{"formula": "CoS3Sb", "sg": "Pnma", "case": "antimony-on-cobalt antisite", "xc": "r2SCAN with HSE06 band edges", "remark": "further charges may be stable", "transition level above valence band (+2/+1) [eV]": 0.59, "transition level below conduction band (+2/+1) [eV]": 0.47}